compound; symmetry; system; functional; remark; result
hydroxylated β-Ga2O3(010) with a terminal-OH coverage of 5.8 per nm² and a bridging-OH coverage of 5.8 per nm²; -; "reaction O-Sn(OMe)3* + H2O → O-Sn(OH)(OMe)2* + MeOH (co-reactant's ligand exchange; following O-H* + Sn(OMe)4 → O-Sn(OMe)3* + MeOH; the grafted Sn is bonded to two O and one OH of the surface), 1.37 nm² supercell"; transition-state theory on rev-vdW-DF2//r²SCAN+rVV10; r2SCAN+rVV10 missed its lab check on barriers; "log10 k (s⁻¹) for barrier crossing from the adsorbed state, 300 °C 4.2; log10 k (s⁻¹) for barrier crossing from the adsorbed state, 400 °C 5.3"
V_O in amorphous In-Y-O (In:Y = 5:1 at. ratio); -; mean of the values at the individual sites; r²SCAN; "a learned potential made the glass; not checked against measurements"; minimum single-hop barrier for vacancy migration, q = +2 0.64 eV
aqueous reaction of water with the InN model cluster In(NH2)2(NH3)-NHIn(NH2)2(NH3) that breaks the In–N bond; -; +3 explicit H2O, pure H2O, hydrolysis; r²SCAN-D4/SMD//B3LYP-D4; "this method missed its lab check; the metal has fewer neighbors than in many solids, so may react far more easily than its film; the metal may hold too few waters; ωB97M-V's barriers on metals are below measured ones; forms with a further bridge, which can be much lower, were left out"; "largest free energy barrier at 25 °C measured from the reactants or any preceding minimum 42.2 kJ mol⁻¹; log10 of the pseudo-first-order Eyring rate constant per bond in s⁻¹ at 25 °C in pure water 5.4"
(0001) surface of β-Si3N4 bearing 6.0 NH2 and 6.0 NH per square nanometer; -; "band of the C-H stretch of CH bonded to two C and Ru (the lower in wavenumber of 2 such; 2 modes per cell) at the reacting site after the step Ru(chd)(CO)3 → Ru(chd)(CO)2* + CO (chd = 1,3-cyclohexadiene), 1.5 nm² surface cell"; r²SCAN+rVV10; the product may have lower forms; "⟨d⟩ of the stretching bonds 1.089 Å; Cartesian force constant of the bonded pair projected onto the bond axis 31.1 eV/Å²"
amorphous indium gallium zinc oxide with an atomic ratio of In:Ga:Zn = 3:2:1; -; "O atom (bonded to 2 In and 2 Zn; 3.31 Å from the defect) at an O vacancy (charge 0; the missing O was bonded to 1 In and 2 Ga; nearest metals Ga at 1.5 Å, In at 1.9 Å, Ga at 2.2 Å, Ga at 3.4 Å and Ga at 3.5 Å)"; LAK on r²SCAN geometries; "such values missed their lab check; a learned potential made the glass"; ¹⁷O C_Q -2.41 MHz
zinc-blende ZnS; F-43m; H on S's site; HSE06; -; "nearest-neighbour H–Zn distance, charge state +1 1.80 Å; magnitude of the H displacement from its lattice site for defect charge +1 0.67 Å; nearest-neighbour H–Zn distance, charge state -1 1.71 Å; magnitude of the H displacement from its lattice site for defect charge -1 1.30 Å"
P at the Σ9 symmetric tilt GB in fcc Rh with boundary plane (114) and tilt axis [1-10]; -; taking the place of rhodium atoms, 3.26 solute atoms per square nanometre; PBEsol + Landauer transport; "the same calculation in r2SCAN missed its lab check on pure metals' clean boundaries; the solute changed the boundary's structure; may not be converged"; "increase in resistance-area product over the clean boundary 0.138 fΩ m²; areal resistance 0.557 fΩ m²; electron reflection coefficient R (mean) 56.8 %; area-normalized Landauer conductance 1.019 ×10¹⁵ S/m²"
bare Al(111); -; "Al atom (in C4H10AlO; bonded to O and C, and to 2 Al of the surface) of the adsorbed product of the step AlMe2(OiPr) → AlMe(OiPr)* + Me*, coverage 0.91 per nm²"; r²SCAN ΔSCF on r²SCAN+rVV10 geometries; "its lab check passed, but had no case like this; the product may have lower forms"; "Al 2p3/2 binding energy (referenced to the Fermi level, calibrated to one measured line) 72.96 eV; binding energy offset of the aluminum 2p3/2 photoemission peak from the substrate's own peak 0.31 eV; initial-state Al 2p3/2 chemical shift referenced to the substrate signal 0.00 eV; final-state relaxation term in BE(Al 2p3/2) − BE(substrate Al 2p3/2) 0.31 eV"
zinc-blende AlAs; F-43m; C on As's site next to Si on Al's site, charge 0, C3v symmetry, atom: the defect's C, with 1 Si and 3 Al as neighbours; r²SCAN; further local modes may be missing; "Einstein wavenumber ν̃_E in the stiffest direction with the remaining atoms held fixed 595 cm-1; ν̃_E (intermediate-stiffness axis, all other atoms fixed) 520 cm-1; Einstein wavenumber along the softest principal axis (all other atoms fixed) 520 cm-1"
monoclinic HfO2; P21/c; In on Hf's site next to Nb on Hf's site, charge -1, spin 1/2, about C1 symmetry; r²SCAN on HSE06 geometries; -; "total hafnium spin population 0.05 electrons; total indium spin population 0.01 electrons; total niobium spin population 0.75 electrons; total oxygen spin population 0.20 electrons"
protonolysis reaction Sn(OH)2Cl2(g) + H2O(g) → Sn(OH)3Cl(g) + HCl(g); -; -; transition-state theory with Eckart tunneling on ωB97M-V//ωB97X-D3(BJ); this method missed its lab check on rates; "common logarithm of the limiting high-pressure reaction probability per collision at 100 °C -10.7; common logarithm of the limiting high-pressure reaction probability per collision at 200 °C -9.5; common logarithm of the limiting high-pressure reaction probability per collision at 300 °C -8.7; common logarithm of the limiting high-pressure reaction probability per collision at 400 °C -8.1"
aqueous cleavage of the Si-O bond of Si(CH=CH2)(CH3)2-OSiH3 (a cluster model of a silylated oxide or low-k film) by water; -; 3 additional explicit water molecules, pure water, direct pathway without an adduct; B3LYP-D4/C-PCM; this method missed its lab check; ΔG at 25 °C from the lower to the upper of the two points defining the ωB97M-V barrier 148.9 kJ mol⁻¹
W monomer on Ta(110) with a quarter of the first-layer atoms replaced by Cu; -; -; r²SCAN+rVV10; "this method missed its lab check on metal adatoms; the added element's arrangement is assumed"; E_ad, free-atom reference (negative for exothermic adsorption) -6.260 eV
amorphous Ga-Zn oxide (Ga:Zn = 5:1); -; "Ga atom (neighbours O at 1.82, 1.82 and 1.89 Å; H at 1.58 Å; nearest metal Ga at 3.12 Å; 1.58 Å from the defect) at an O vacancy holding two H (charge +2; as one H on metal and a hydroxyl; the missing O was bonded to 3 Ga; nearest metals Ga at 1.8 Å, Ga at 2.0 Å, Ga at 2.2 Å, Ga at 3.1 Å and Zn at 3.6 Å)"; LAK on r²SCAN geometries; "such values missed their lab check; a learned potential made the glass"; "⁷¹Ga quadrupolar coupling constant C_Q 14.0 MHz; η (EFG) 0.30"
clean MgO(100); -; reaction Mg* + Zn(CH3)2(g) → [1 Zn in Mg's place]* + Mg(CH3)2(g) at a top Mg atom (originally bonded to 5 O), 1.41 nm² supercell; HSE06-D3(BJ)//r²SCAN+rVV10; not checked against measurements; reaction energy of the conversion 3.02 eV
oxidative attack of aqueous HO2⁻ on the Ge–Si bond of the Ge(OH)2F–SiH3 cluster model of SiGe; -; explicit solvation by 3 extra H2O, etchant conc. 1 M, nonconcerted oxidation, alternate mechanism to the lowest found; LC-ωPBE-D3(BJ)/SMD//B3LYP-D4; "this method missed its lab check; rough, as a constrained structure stands in for a saddle; ωB97M-V's barriers for Ge and SiGe are far above those from measured etch rates"; largest free energy barrier at 25 °C measured from the reactants or any preceding minimum 105.0 kJ mol⁻¹
α-alumina; R-3c, rhombohedral; arsenic substituting for aluminum (As_Al), q = -2, As displaced from the lattice site after relaxation; PBEsol (partly with r²SCAN force constants) + T-matrix; "not checked against measurements; the defect's scattering is probably a little low; a charged defect's resonance can depend on the cell's size"; lowest resonance frequency in phonon scattering from the phase shifts, including broad resonances 2.9 THz
zinc telluride; F-43m, cubic; substitutional Na on the Zn site at the Te-core 30° Shockley partial, Burgers vector 1/6⟨112⟩, line direction ⟨110⟩, glide plane (111), lowest-energy core found, one defect per 17.3 Å of line; r²SCAN; "this method missed its lab check in Si; the core shifts or is rebuilt, so it depends on the defects' spacing; includes the potential of a charged line, which depends on the cell"; "E_b to the dislocation (E_b > 0 attractive), E_F at midgap, q_core = +1, q_bulk = -1 0.14 eV; dislocation binding energy of the defect with charge -1, positive if attractive 0.27 eV"
gaseous CuCp(PH3); -; name: (cyclopentadienyl)(phosphine)copper; binary-encounter-Bethe (BEB) theory on G0W0 levels//ωB97X-D3(BJ); not checked against measurements; "σ_max (total electron-impact ionization) 20.8 Å²; electron impact energy at maximum σ_ion 78 eV"
wurtzite AlN; P63mc; Se on N's site, charge 0, spin 1/2, about Cs symmetry, nucleus: Al with 4 N at 1.90 to 1.92 Å and 1 Al at 2.64 Å, 2.64 Å from the atom with the most spin, mean of 2 alike; r²SCAN on HSE06 geometries; the isotropic part lacks core polarization; "²⁷Al Fermi contact coupling A_iso 11.0 MHz; axial part b of the aluminum-27 hyperfine interaction (A∥ = A_iso + 2b) 8.94 MHz"
Ge(001) surface with a 2×1 surface unit cell and H termination; -; "reaction SnH4(g) + H* → SnH3* + H2(g) (exchange with a surface group; the two bonds swap partners) at a surface Ge atom, 2.56 nm² supercell"; r²SCAN+rVV10; not checked against measurements; "transition-state energy relative to the adsorbed state 1.65 eV; saddle-point energy relative to the separated reactants 1.41 eV; reverse reaction barrier relative to the adsorbed product state 2.08 eV; overall barrier height, largest energy difference between any state and a later, higher one, counting desorption 1.65 eV"
gas-phase protolysis Hf(N(CH3)2)3Cp + N2H4 → Hf(N(CH3)2)2(NH2NH)Cp + HN(CH3)2; -; -; r²SCAN-D4//ωB97X-D3(BJ); the same calculation in ωB97M-V missed its lab check on transition metals' reaction enthalpies; heat of reaction ΔH at 298 K -24.8 kJ mol⁻¹
zinc-blende GaAs; F-43m; O on As's site next to interstitial H, charge +1, spin 1/2, about Cs symmetry, nucleus: Ga with 4 As at 2.45 Å, 3.93 Å from the atom with the most spin, mean of 2 alike; HSE06; "this charge is never the stable one; the isotropic part lacks core polarization"; "⁶⁹Ga principal hyperfine coupling constant (smallest in magnitude) 71.8 MHz; ⁶⁹Ga A-tensor eigenvalue of intermediate magnitude 73.3 MHz; principal value of A(⁶⁹Ga) with the greatest magnitude 89.6 MHz"
platinum dialuminide; Fm-3m, cubic; gold diffusion by exchange with a vacancy, Al-site substitutional–vacancy pair, vacancy also on the Al site; PBEsol on r²SCAN geometries; "the same calculation in r2SCAN missed its lab check; an upper bound"; extrinsic diffusion activation energy (fixed vacancy concentration) 0.81 eV
surface reaction SiH2Cl2* → SiHCl2* + H* over IrSi(011), Si-terminated, axes b < a < c, with a preadsorbed Cl density of 8.9 per nm²; -; supercell area of 1.57 nm²; RPBE//rev-vdW-DF2; "not checked against measurements; the layer rearranges into a higher form than its reference, and a lower one may exist; an adsorbed state may be short-lived"; reaction energy for separately adsorbed reactants and products 0.68 eV
diamond (carbon); -; nitrogen–hydrogen defect pair (N_C–H_i), overall spin moment 1 μB when the defect charge is +1, 0 μB when it is 0; DD-r²SCAN + one-dimensional multiphonon theory with HSE06 coupling; such values missed their lab check badly, and real capture can be far faster; hole capture cross-section σ_p at 300 K via direct multiphonon emission, defect charge q = 0 before capture 1.7e-16 cm²
an O vacancy with added NH near the interface of amorphous SiO2 on amorphous InGaZnO4 (model 2); -; 1.3 Å into the amorphous InGaZnO4 from interface 2; r²SCAN; "one site in one model; shallow levels aren't counted; the passivant doesn't stay bonded at the defect; the defect moves or rebonds away from this site; includes a wider rearrangement of the stack; a more oxidized form may be more stable"; equilibrium trap charge state with E_F at E_v of a-InGaZnO4 6 e
(101) surface of α-cristobalite SiO2 with 4.9 Q³ silanols/nm²; -; band of the antisymmetric C-H stretch of CH3 bonded to Si (6 modes per cell) at the reacting site after the step O-H* + SiMe3(NMe2) → O-SiMe3* + HNMe2, 1.6 nm² surface cell; r²SCAN+rVV10; "not checked against measurements; the product may have lower forms"; integrated IR absorption intensity per cell, polarised along the surface normal 17 km/mol
gaseous Fe(CO)4(NMe3)⁻; -; doublet, in loosely held pieces, anion of: tetracarbonyl(trimethylamine)iron; ωB97X-D3(BJ); -; zero-point energy correction 4.196 eV
gaseous FCO; -; name: fluoroformyl radical; binary-encounter-Bethe (BEB) theory on G0W0 levels//ωB97X-D3(BJ); not checked against measurements; electron impact energy at maximum σ_ion 107 eV
zinc-blende boron phosphide; F-43m, cubic; palladium substituting for boron (Pd_B); DD-RSH-CAM; -; lowest stable charge state -1 e
Al(CH2CHCH2)(C2H5)2 adsorbed on Al-terminated Ni2Al3(10-11); -; -; RPBE//rev-vdW-DF2; the same calculation in rev-vdW-DF2 missed its lab check on binding energies; "harmonic Gibbs free energy of adsorption at 10 Pa and 200 °C 0.45 eV; harmonic Gibbs free energy of adsorption at 10 Pa and 300 °C 0.75 eV; harmonic Gibbs free energy of adsorption at 10 Pa and 400 °C 1.05 eV"